## Mg2TiSiO6 (R3)
DFT-PBEsol results
remark: doubtful
directional harmonic mean hole mass ⟨1/mh*⟩⁻¹: 2.027 m₀

## H16As3PF4 (#8)
DFT (LDA) results
remark: doubtful
directional harmonic mean hole mass ⟨1/mh*⟩⁻¹: 4.118 m₀

## PbFCl-type SrFCl
DFT (LDA) results
directional harmonic mean hole mass ⟨1/mh*⟩⁻¹: 1.333 m₀

## δ-gallium monoselenide, ultrathin sheet, 2 layers
rev-vdW-DF2 results
directional harmonic mean hole mass ⟨1/mh*⟩⁻¹: 2.001 m₀

## Ga4In4Se5S3, ultrathin sheet
DFT-PBE results
remark: doubtful
directional harmonic mean hole mass ⟨1/mh*⟩⁻¹: 2.892 m₀

## Ga2TeSe (#186), ultrathin sheet, 1 layer
PBE+D3 results
directional harmonic mean hole mass ⟨1/mh*⟩⁻¹: 0.191 m₀

## Cs2SnBrClI4 (I4mm)
DFT-PBEsol results
remark: doubtful: the gap is so narrow that the bands may be inverted
directional harmonic mean hole mass ⟨1/mh*⟩⁻¹: 0.710 m₀

## Nb2Zr2SrBa2O12 (#166)
DFT (LDA) results
directional harmonic mean hole mass ⟨1/mh*⟩⁻¹: 1.314 m₀

## Hf2SnSiO8 (I-4m2)
DFT (r2SCAN) results
remark: doubtful
directional harmonic mean hole mass ⟨1/mh*⟩⁻¹: 3.717 m₀

## SrPbBa2Ti4O12 (I4/mmm)
PBE+U results
remark: doubtful
directional harmonic mean hole mass ⟨1/mh*⟩⁻¹: 1.222 m₀

## BaSrZr2O6 (Amm2)
rev-vdW-DF2 results
remark: doubtful
directional harmonic mean hole mass ⟨1/mh*⟩⁻¹: 1.308 m₀

## InScYN3 (#156)
DFT-PBE results
remark: doubtful
directional harmonic mean hole mass ⟨1/mh*⟩⁻¹: 0.435 m₀

## Sb4Se3Te3 (#6)
PBE+D3(BJ) results
directional harmonic mean hole mass ⟨1/mh*⟩⁻¹: 0.695 m₀

## In2TeSe (#160), ultrathin sheet, 1 layer
PBE+D3(BJ) results
directional harmonic mean hole mass ⟨1/mh*⟩⁻¹: 0.221 m₀

## Ca2AsBr (#156)
DFT-PBEsol results
remark: doubtful
directional harmonic mean hole mass ⟨1/mh*⟩⁻¹: 1.004 m₀

## rubidium cadmium tribromide (RbCdBr3) (#221)
rev-vdW-DF2 results
remark: doubtful
directional harmonic mean hole mass ⟨1/mh*⟩⁻¹: 1.195 m₀